Simulation summary

When O at the Σ7 (21-30)[0001] symmetric tilt grain boundary in hcp Ru (most stable site, one solute atom per 0.61 nm²) is calculated with r2SCAN meta-GGA, the distance from the O solute to the nearest Ru atom is 1.97 Å, the atoms-in-molecules (AIM) charge of the O solute atom is -1.00 e and the Voronoi cell volume of the O solute is 11.0 Å3.